Calculated properties

Ba2NdInS5 (Cmc21, #36); r2SCAN+rVV10; per-atom electron population of the occupied Ba(5p) states 6.0; occupied Ba 5p band centre relative to the VBM -11.63 eV; per-atom electron population of the occupied Nd(5d) states 1.8; per-atom electron population of the occupied In(5s) states 0.9; occupied In 5s band centre relative to the VBM -5.99 eV; per-atom electron population of the occupied In(5p) states 1.6
Nb8Ir (Fmmm); r2SCAN; per-atom electron population of the occupied Nb(4d) states 4.2; occupied Nb 4d band center relative to the Fermi level -1.86 eV; per-atom electron population of the occupied Ir(5d) states 7.7; occupied Ir 5d band center relative to the Fermi level -3.60 eV
C12H15NOS (P-1, #2); r2SCAN+rVV10; per-atom electron population of the occupied C(2p) states 2.8; occupied C 2p band centre relative to the VBM -5.39 eV; per-atom electron population of the occupied H(1s) states 0.6; occupied H 1s band centre relative to the VBM -5.98 eV; per-atom electron population of the occupied O(2p) states 4.7; occupied O 2p band centre relative to the VBM -3.61 eV
Ca3Ta3NbN8 (R-3m, #166); r2SCAN; per-atom electron population of the occupied Ta(5d) states 2.8; occupied Ta 5d band center relative to the Fermi level -5.10 eV; per-atom electron population of the occupied Nb(4d) states 3.0; occupied Nb 4d band center relative to the Fermi level -5.23 eV; per-atom electron population of the occupied N(2p) states 4.3; occupied N 2p band center relative to the Fermi level -4.48 eV
LiPb2BrCl4 (C2/m, #12); r2SCAN+rVV10; per-atom electron population of the occupied Pb(6s) states 2.0; occupied Pb 6s band centre relative to the VBM -6.22 eV; per-atom electron population of the occupied Pb(6p) states 1.3; per-atom electron population of the occupied Br(4p) states 5.4; occupied Br 4p band centre relative to the VBM -1.30 eV; per-atom electron population of the occupied Cl(3p) states 5.5
AcHfIrO6 (P312, #149); r2SCAN; per-atom electron population of the occupied Ac(6d) states 0.9; occupied Ac 6d band centre relative to the VBM -3.98 eV; per-atom electron population of the occupied Ac(5f) states 0.4; occupied Ac 5f band centre relative to the VBM -3.37 eV; per-atom electron population of the occupied Hf(5d) states 1.7; occupied Hf 5d band centre relative to the VBM -4.38 eV
LaAlUO6 (P-31c); r2SCAN; per-atom electron population of the occupied La(5d) states 1.0; occupied La 5d band centre relative to the VBM -2.67 eV; per-atom electron population of the occupied La(4f) states 0.2; occupied La 4f band centre relative to the VBM -1.68 eV; per-atom electron population of the occupied Al(3p) states 0.6; occupied Al 3p band centre relative to the VBM -3.67 eV
CsKPdH2 (I4mm, #107); r2SCAN; per-atom electron population of the occupied H(1s) states 1.4; occupied H 1s band centre relative to the VBM -3.01 eV
LiAcNI (R3m, #160); r2SCAN+rVV10; per-atom electron population of the occupied I(5p) states 5.4; occupied I 5p band centre relative to the VBM -3.30 eV
LaAgIn2 (Cmcm); r2SCAN; per-atom electron population of the occupied La(5d) states 2.0; occupied La 5d band center relative to the Fermi level -1.85 eV; per-atom electron population of the occupied La(4f) states 0.1; occupied La 4f band center relative to the Fermi level -1.30 eV; per-atom electron population of the occupied Ag(4d) states 9.7; occupied Ag 4d band center relative to the Fermi level -5.22 eV
KSrAsO4·8H2O (I41md); r2SCAN; per-atom electron population of the occupied As(4p) states 1.2; occupied As 4p band centre relative to the VBM -3.54 eV; per-atom electron population of the occupied O(2p) states 5.0; occupied O 2p band centre relative to the VBM -2.52 eV
KCoZnH6 (P312, #149); r2SCAN; per-atom electron population of the occupied K(3p) states 6.0; occupied K 3p band centre relative to the VBM -13.46 eV; per-atom electron population of the occupied Co(3d) states 8.0; occupied Co 3d band centre relative to the VBM -0.90 eV; per-atom electron population of the occupied Zn(3d) states 10; occupied Zn 3d band centre relative to the VBM -6.08 eV
Pa(BH4)3 (Fm-3c, #226); r2SCAN; per-atom electron population of the occupied Pa(6d) states 1.7; occupied Pa 6d band centre relative to the VBM -7.08 eV; per-atom electron population of the occupied Pa(5f) states 2.2; occupied Pa 5f band centre relative to the VBM -0.55 eV; per-atom electron population of the occupied B(2p) states 2.6; occupied B 2p band centre relative to the VBM -5.97 eV
SrTi(PO4)2 (C2/m, #12); r2SCAN; per-atom electron population of the occupied Ti(3d) states 1.9; occupied Ti 3d band centre relative to the VBM -3.94 eV; per-atom electron population of the occupied P(3p) states 1.0; occupied P 3p band centre relative to the VBM -4.96 eV; per-atom electron population of the occupied O(2p) states 5.0; occupied O 2p band centre relative to the VBM -2.73 eV
BaRhAs (P213, #198); r2SCAN+rVV10; per-atom electron population of the occupied Ba(5p) states 6.0; occupied Ba 5p band center relative to the Fermi level -13.54 eV; per-atom electron population of the occupied Rh(4d) states 8.6; occupied Rh 4d band center relative to the Fermi level -2.25 eV; per-atom electron population of the occupied As(4s) states 1.7; occupied As 4s band center relative to the Fermi level -11.09 eV
TiMn2Ir3 (Cmmm, #65); r2SCAN; per-atom electron population of the occupied Ti(3d) states 2.8; occupied Ti 3d band center relative to the Fermi level -3.07 eV; per-atom electron population of the occupied Mn(3d) states 5.5; occupied Mn 3d band center relative to the Fermi level -2.83 eV; per-atom electron population of the occupied Ir(5d) states 8.1; occupied Ir 5d band center relative to the Fermi level -3.20 eV
C2H7FeO8P (P21/c); r2SCAN+U+rVV10; per-atom electron population of the occupied Fe(3d) states 6.2; occupied Fe 3d band centre relative to the VBM -3.15 eV; per-atom electron population of the occupied H(1s) states 0.4; occupied H 1s band centre relative to the VBM -8.54 eV; per-atom electron population of the occupied C(2p) states 2.2; occupied C 2p band centre relative to the VBM -7.11 eV
Ti2Mn4Zn3C3 (C2/c); r2SCAN; per-atom electron population of the occupied C(2p) states 3.5; occupied C 2p band center relative to the Fermi level -4.35 eV
Nb5Ge3B (P63/mcm, #193); r2SCAN; per-atom electron population of the occupied Nb(4d) states 4.3; occupied Nb 4d band center relative to the Fermi level -2.95 eV; per-atom electron population of the occupied Ge(4s) states 1.2; occupied Ge 4s band center relative to the Fermi level -9.77 eV; per-atom electron population of the occupied Ge(4p) states 2.8; occupied Ge 4p band center relative to the Fermi level -3.85 eV
La2Ni4InSb3 (P-4m2, #115); r2SCAN; per-atom electron population of the occupied In(5s) states 1.2; occupied In 5s band center relative to the Fermi level -5.94 eV; per-atom electron population of the occupied In(5p) states 2.2; per-atom electron population of the occupied Sb(5s) states 1.5; occupied Sb 5s band center relative to the Fermi level -10.14 eV; per-atom electron population of the occupied Sb(5p) states 3.6
Sc2FePdC (P4/mmm, #123); r2SCAN; per-atom electron population of the occupied C(2p) states 3.6; occupied C 2p band center relative to the Fermi level -3.42 eV
Na3UGe2Te6 (C2/m, #12); r2SCAN+rVV10; per-atom electron population of the occupied Te(5s) states 1.7; occupied Te 5s band centre relative to the VBM -10.52 eV; per-atom electron population of the occupied Te(5p) states 4.5; occupied Te 5p band centre relative to the VBM -1.91 eV
Sc6AgGa3 (P21/m); r2SCAN; per-atom electron population of the occupied Sc(3d) states 1.9; occupied Sc 3d band center relative to the Fermi level -1.45 eV; per-atom electron population of the occupied Ag(4d) states 9.7; occupied Ag 4d band center relative to the Fermi level -5.33 eV; per-atom electron population of the occupied Ga(4s) states 1.3; occupied Ga 4s band center relative to the Fermi level -6.48 eV
Ti8CN7 (Fm-3m, #225); r2SCAN; per-atom electron population of the occupied Ti(3d) states 2.5; occupied Ti 3d band center relative to the Fermi level -4.09 eV; per-atom electron population of the occupied C(2p) states 3.4; occupied C 2p band center relative to the Fermi level -4.14 eV; per-atom electron population of the occupied N(2p) states 4.2; occupied N 2p band center relative to the Fermi level -5.44 eV
YPtZn3 (Cmcm, #63); r2SCAN; per-atom electron population of the occupied Y(4d) states 2.3; occupied Y 4d band center relative to the Fermi level -2.56 eV; per-atom electron population of the occupied Pt(5d) states 9.2; occupied Pt 5d band center relative to the Fermi level -3.46 eV; per-atom electron population of the occupied Zn(3d) states 10; occupied Zn 3d band center relative to the Fermi level -7.50 eV
NaIrF6 (C2/m); r2SCAN; per-atom electron population of the occupied Ir(5d) states 6.0; occupied Ir 5d band centre relative to the VBM -4.83 eV; per-atom electron population of the occupied F(2p) states 5.5; occupied F 2p band centre relative to the VBM -4.26 eV
Cs2RbAg2F7 (I4/mmm); r2SCAN; per-atom electron population of the occupied Cs(5p) states 5.9; occupied Cs 5p band center relative to the Fermi level -6.90 eV; per-atom electron population of the occupied Rb(4p) states 6.0; occupied Rb 4p band center relative to the Fermi level -9.14 eV; per-atom electron population of the occupied Ag(4d) states 9.4; occupied Ag 4d band center relative to the Fermi level -2.83 eV
BaInSn (P63/mmc, #194); r2SCAN; per-atom electron population of the occupied Sn(5s) states 1.5; occupied Sn 5s band center relative to the Fermi level -7.48 eV; per-atom electron population of the occupied Sn(5p) states 3.3; occupied Sn 5p band center relative to the Fermi level -2.23 eV
Eu4MgTi3O12 (P-1, #2); r2SCAN; per-atom electron population of the occupied O(2p) states 4.9; occupied O 2p band center relative to the Fermi level -4.22 eV
Sc3Mn2Ga6 (Pnma); r2SCAN; per-atom electron population of the occupied Ga(4p) states 2.4; occupied Ga 4p band center relative to the Fermi level -3.32 eV
La3Ag8Al3 (C2/m, #12); r2SCAN; per-atom electron population of the occupied La(5d) states 2.3; occupied La 5d band center relative to the Fermi level -2.22 eV; per-atom electron population of the occupied La(4f) states 0.2; occupied La 4f band center relative to the Fermi level -1.92 eV; per-atom electron population of the occupied Ag(4d) states 9.8; occupied Ag 4d band center relative to the Fermi level -5.15 eV
Y2RhAgC (P4/mmm); r2SCAN; per-atom electron population of the occupied C(2p) states 3.3; occupied C 2p band center relative to the Fermi level -3.67 eV